Calculated properties

| compound | space group | case | method | defect formation energy [eV] |
|---|---|---|---|---|
| PbBi2S4 | Pnma | neutral Bi vacancy, Bi-rich | r2SCAN+rVV10 | 2.97 |